DFT results

| compound | space group | functional | energy per atom referenced to the Pna21 atomic arrangement [meV per atom] |
|---|---|---|---|
| ordered Cd0.5Hg0.5S | #26 | Stillinger-Weber (force field) | 0.010 |